Computed values

When MoNb5 in Cmmm is calculated with DFT (r2SCAN), the average DOS within approximately ±0.4 eV of the Fermi level is 1.169 states/eV per atom and the highest phonon frequency at q = 0 for the cell used in the calculation is 233.2 cm-1.

We ran r2SCAN+SOC on Ga4AlPN3Sb in Cm (remark: doubtful) and found that its average DOS within approximately ±0.4 eV of the Fermi level is 0.086 states/eV per atom.

We ran rVV10 on Al3Ga2Se8 in C2/m and found that its average DOS within approximately ±0.4 eV of the Fermi level is 0.282 states/eV per atom.

When Al2TiSr3O9 in P-3m1 (ε_biax = +1% in the (0001) plane) is calculated with DFT (r2SCAN), the average DOS within approximately ±0.4 eV of the Fermi level is 0.552 states/eV per atom, the strain energy per atom is 2.524 meV atom⁻¹ and the average in-plane stress (tensile positive) is 3.469 GPa.